Computed values

At the PBE0-D3(BJ)/SMD//B3LYP-D4 level, the reaction of HCl with In(OH)<sub>2</sub>(H<sub>2</sub>O)–SbH<sub>2</sub> (model compound for InSb) that cleaves the In–Sb linkage in aqueous solution (pathway with the new ligand coordinating to the metal first, 3 additional explicit waters, preformed etchant complex at 1 mol/L) (remark: this method missed its lab check; includes the metal's uptake of water; the metal may hold too few waters) shows a Gibbs free energy of the second intermediate (bond intact, new non-water ligand on the metal) relative to the separated reactants at 25 °C of 14.5 kJ/mol. According to LC-ωPBE-D3(BJ)/SMD//B3LYP-D4, the bond-cleaving attack of HF, accompanied by H<sub>3</sub>PO<sub>4</sub>, on the Si–N bond of the Si3N4 cluster model Si(NH<sub>2</sub>)F<sub>2</sub>-N(SiH<sub>3</sub>)<sub>2</sub> in water (extra explicit H2O: 3, etchant: 1 mol/L, preassociated, mechanism: associative) (remark: this method missed its lab check; a structure keeps a stray imaginary mode) has a free energy of intermediate 2 (an adduct) with respect to the isolated reactants at 25 °C of -47.3 kJ/mol. At the PBE0-D3(BJ)/SMD//B3LYP-D4 level, Ge-Si bond oxidation in an aqueous medium with HO<sub>2</sub>⁻ as the oxidant (SiGe represented by a Ge(SiH<sub>3</sub>)<sub>3</sub>-SiH<sub>3</sub> cluster) (stepwise oxidative pathway, 1 M etchant, 3 added explicit waters) (remark: this method missed its lab check) shows a second-intermediate free energy ΔG measured from the separate reactants at 25 °C (bond ruptured, nothing bound in its place) of 4.2 kJ/mol. According to ωB97M-V/SMD//B3LYP-D4, the wet-etch step in which aqueous HF<sub>2</sub>⁻ breaks the Si-Ge bond of the SiGe cluster model Si(OH)<sub>3</sub>-GeH<sub>3</sub> (3 additional explicit H₂O, etchant at 1 mol L⁻¹, associative reaction path) (remark: this method missed its lab check) has a G(INT2) − G(separated reactants) at 25 °C (bond broken, new group on the center) of 8.5 kJ/mol.